[ωB97M-V//ωB97X-D3(BJ)] gas-phase dissociation InMe2(OPh)⁺ → InMe(OPh)⁺ + CH3 (remark: not checked against measurements): energy of dissociation at 0 K = 2.25 eV
[PBE0-D3(BJ)//ωB97X-D3(BJ)] gaseous Ga(OEt)2, name: diethoxogallium (remark: not checked against measurements): first vertical ionization energy = 8.05 eV, adiabatic IP = 6.98 eV, electron affinity (vertical) = 1.48 eV, adiabatic EA = 2.15 eV, vertical detachment energy of the anion = 2.61 eV